reaction Ru(C6H6)(chd)* → Ru(chd)* + C6H6* on Al-terminated RuAl(100) precovered with 16.1 H per nm², 1.61 nm² cell, chd: 1,3-cyclohexadiene
functional: harmonic transition-state theory on optB88-vdW//rev-vdW-DF2
remark: the same calculation in rev-vdW-DF2 missed its lab check on clean surfaces' barriers; DFT didn't follow the whole path; may be too fast, as any rise to the separated fragments isn't counted
log10 of the forward rate constant in s⁻¹ at 200 °C: 0.7
log10 of the forward rate constant in s⁻¹ at 300 °C: 2.9
log10 of the forward rate constant in s⁻¹ at 400 °C: 4.5

reaction Ru(CH2CHCHCH2)(PhEt)* → Ru(PhEt)* + CH2CHCHCH2* on Ru(0001), PhEt: ethylbenzene
functional: harmonic transition-state theory on optB88-vdW//rev-vdW-DF2
remark: the same calculation in rev-vdW-DF2 missed its lab check on barriers; a bond is so stretched that an adsorbate may be little more than its pieces; DFT didn't follow the whole path
log10 of the forward rate constant in s⁻¹ at 200 °C: 4.7
log10 of the forward rate constant in s⁻¹ at 300 °C: 5.9
log10 of the forward rate constant in s⁻¹ at 400 °C: 6.8

the reaction SiH3N(CH3)2* → SiH2N(CH3)2* + H* on Si-terminated PtSi(011) (axes b < a < c) precovered with 17.7 Pt per nm², 1.58 nm² cell
functional: harmonic transition-state theory on r2SCAN+rVV10//rev-vdW-DF2
remark: the same calculation in rev-vdW-DF2 missed its lab check on clean surfaces' barriers; an adsorbed state may be short-lived; it may split as it lands; the saddle has no imaginary mode on a rigid slab; may be too fast, as any rise to the separated fragments isn't counted
log10 of the forward rate constant in s⁻¹ at 200 °C: 12.1
log10 of the forward rate constant in s⁻¹ at 300 °C: 12.1
log10 of the forward rate constant in s⁻¹ at 400 °C: 12.1

reaction Hf(N(CH3)2)4(NH)* + H* → Hf(N(CH3)2)3(NH)* + HN(CH3)2* on Hf/N-terminated HfN(100)
functional: harmonic transition-state theory on rev-vdW-DF2
remark: this method missed its lab check on barriers; a much lower path may exist
log10 of the forward rate constant in site⁻¹ s⁻¹ at 200 °C and unit coverages: -7.5
log10 of the forward rate constant in site⁻¹ s⁻¹ at 300 °C and unit coverages: -3.9
log10 of the forward rate constant in site⁻¹ s⁻¹ at 400 °C and unit coverages: -1.4
log10 k_b (s⁻¹ per site, unit coverages) at 300 °C: -2.6

reaction Al(Me-amd)(C2H5)2* → Al(C2H5)2* + Me-amd* on Al/Cu-terminated θ-CuAl2(101), Me-amd: N,N'-dimethylacetamidinate
functional: harmonic transition-state theory on r2SCAN+rVV10//rev-vdW-DF2
remark: the same calculation in rev-vdW-DF2 missed its lab check on barriers
log10 of the forward rate constant in s⁻¹ at 200 °C: 11.3
log10 of the forward rate constant in s⁻¹ at 300 °C: 11.8
log10 of the forward rate constant in s⁻¹ at 400 °C: 12.2
log10 k_b (s⁻¹ per site, unit coverages) at 300 °C: 13.1
log10 of the reactive sticking coefficient at 300 °C: 0.0

reaction Ni(EtCp)* → Ni(cyclo[C(CHCH3)CHCHCHCH])* + H* on Al-terminated Ni2Al3(10-11)
functional: harmonic transition-state theory on r2SCAN+rVV10//rev-vdW-DF2
remark: the same calculation in rev-vdW-DF2 missed its lab check on barriers
log10 of the forward rate constant in s⁻¹ at 200 °C: 1.4
log10 of the forward rate constant in s⁻¹ at 300 °C: 3.4
log10 of the forward rate constant in s⁻¹ at 400 °C: 4.9
log10 k_b (s⁻¹ per site, unit coverages) at 300 °C: 1.4

the reaction Rh(CH2CHCHCH2)(Cp)* + O* → Rh(Cp)* + CH2CHCHCH2O* on Rh(111)
functional: harmonic transition-state theory on optB88-vdW//rev-vdW-DF2
remark: the same calculation in rev-vdW-DF2 missed its lab check on barriers; an adsorbate's ring lies on the surface, and has nearly left its metal; DFT didn't follow the whole path
log10 of the forward rate constant in site⁻¹ s⁻¹ at 200 °C and unit coverages: -10.0
log10 of the forward rate constant in site⁻¹ s⁻¹ at 300 °C and unit coverages: -6.1
log10 of the forward rate constant in site⁻¹ s⁻¹ at 400 °C and unit coverages: -3.3

TaCl* to Ta* + Cl* step over Al-terminated Al3Ta(110) pre-covered by C at 8.6 per nm², slab cell with a surface area of 1.4 nm²
functional: harmonic transition-state theory on RPBE//rev-vdW-DF2
remark: the surface itself rearranges; the layer has a lower arrangement that the search missed; the saddle has no imaginary mode on a rigid slab; may include a further rebuilding of the surface
log10 of the forward rate constant in s⁻¹ at 200 °C: 1.8
log10 of the forward rate constant in s⁻¹ at 300 °C: 3.6
log10 of the forward rate constant in s⁻¹ at 400 °C: 4.9

splitting of surface-bound SiI3CH3 into surface-bound SiI2CH3 and one iodine adatom on the molybdenum/silicon-terminated (110) face of tetragonal MoSi2
functional: harmonic transition-state theory on optB88-vdW//rev-vdW-DF2
remark: the same calculation in rev-vdW-DF2 missed its lab check on barriers; the saddle has no imaginary mode on a rigid slab; the barrier may be too low, as DFT didn't follow the whole path; an earlier saddle may be higher
log10 of the forward rate constant in s⁻¹ at 200 °C: 9.3
log10 of the forward rate constant in s⁻¹ at 300 °C: 9.8
log10 of the forward rate constant in s⁻¹ at 400 °C: 10.3
log10 k_b (s⁻¹ per site, unit coverages) at 300 °C: 3.2
log10 of the reactive sticking coefficient at 300 °C: 0.0

splitting of surface-bound NH3 into surface-bound NH2 and H on the iridium (211) surface already carrying 1.6 ethylcyclopentadienyl ligands per square nanometer, slab cell with a surface area of 1.82 nm²
functional: harmonic transition-state theory on optB88-vdW//rev-vdW-DF2
remark: the same calculation in rev-vdW-DF2 missed its lab check on clean surfaces' barriers
log10 of the forward rate constant in s⁻¹ at 200 °C: 5.3
log10 of the forward rate constant in s⁻¹ at 300 °C: 6.7
log10 of the forward rate constant in s⁻¹ at 400 °C: 7.6
log10 k_b (s⁻¹ per site, unit coverages) at 300 °C: 0.1

elementary step Ni(PF3)4* → Ni(PF3)3* + PF3* on NiAl(110) (Al/Ni termination) precovered with 4.9 C2H5 per nm², slab cell with a surface area of 1.64 nm²
functional: harmonic transition-state theory on rev-vdW-DF2
remark: this method missed its lab check on clean surfaces' barriers; no saddle was found on the path; may be too fast, as any rise to the separated fragments isn't counted
log10 of the forward rate constant in s⁻¹ at 200 °C: 0.2
log10 of the forward rate constant in s⁻¹ at 300 °C: 2.9
log10 of the forward rate constant in s⁻¹ at 400 °C: 4.9
log₁₀ of the reaction probability per gas-surface collision at 300 °C, without blocking by the layer: -10.4

reaction Ru(CO)2* → Ru(CO)* + CO* on Ru/Si-terminated CsCl-type RuSi(110) precovered with 8.2 SiCl per nm², slab cell with a surface area of 0.97 nm²
functional: harmonic transition-state theory on optB88-vdW//rev-vdW-DF2
remark: the same calculation in rev-vdW-DF2 missed its lab check on clean surfaces' barriers; the surface itself rearranges; the layer rearranges into a higher form than its reference, and a lower one may exist; the layer has a lower arrangement that the search missed; the barrier may be too high, as the path starts above the reactants' lowest state; the search may have missed a lower arrangement of the layer; the layer is metastable; no saddle was found on the path
log10 of the forward rate constant in s⁻¹ at 200 °C: 1.5
log10 of the forward rate constant in s⁻¹ at 300 °C: 3.5
log10 of the forward rate constant in s⁻¹ at 400 °C: 5.0

reaction MoCp(CO)2(NO)* → MoCp(CO)2* + NO* on Mo(110) precovered with 6.8 O per nm², slab cell with a surface area of 1.75 nm²
functional: harmonic transition-state theory on RPBE//rev-vdW-DF2
remark: an adsorbed state may be short-lived; only an estimate, as no saddle converged; may be too fast, as any rise to the separated fragments isn't counted
log10 of the forward rate constant in s⁻¹ at 200 °C: 0.9
log10 of the forward rate constant in s⁻¹ at 300 °C: 3.0
log10 of the forward rate constant in s⁻¹ at 400 °C: 4.5

OH* → H* + O* on the Si-terminated HfSi(210) surface (b < c < a setting)
functional: harmonic transition-state theory on RPBE//rev-vdW-DF2
log10 of the forward rate constant in s⁻¹ at 200 °C: -1.2
log10 of the forward rate constant in s⁻¹ at 300 °C: 1.1
log10 of the forward rate constant in s⁻¹ at 400 °C: 2.7
log10 k_b (s⁻¹ per site, unit coverages) at 300 °C: -1.8

reaction Ni(iPr-amd)2* → Ni(iPr-amd)* + iPr-amd* on Ni/Si-terminated NiSi(111) precovered with 0.6 iPr-amd per nm², 1.54 nm² cell, iPr-amd: N,N'-diisopropylacetamidinate
functional: harmonic transition-state theory on RPBE//rev-vdW-DF2
remark: the surface itself rearranges; the layer rearranges into a higher form than its reference, and a lower one may exist; DFT didn't follow the whole path; may be too fast, as any rise to the separated fragments isn't counted; the reactant is unbound in this method, so this means little
log10 of the forward rate constant in s⁻¹ at 200 °C: 1.2
log10 of the forward rate constant in s⁻¹ at 300 °C: 3.4
log10 of the forward rate constant in s⁻¹ at 400 °C: 4.8

HCl_ad → Cl_ad + H_ad on WSi2(112) (tetragonal, Si termination, preadsorbed N at 7.2 nm⁻²), slab cell with a surface area of 1.24 nm²
functional: harmonic transition-state theory on optB88-vdW//rev-vdW-DF2
remark: the same calculation in rev-vdW-DF2 missed its lab check on clean surfaces' barriers; the surface itself rearranges; an adsorbed state may be short-lived; the saddle has no imaginary mode on a rigid slab
log10 of the forward rate constant in s⁻¹ at 200 °C: 11.2
log10 of the forward rate constant in s⁻¹ at 300 °C: 11.2
log10 of the forward rate constant in s⁻¹ at 400 °C: 11.3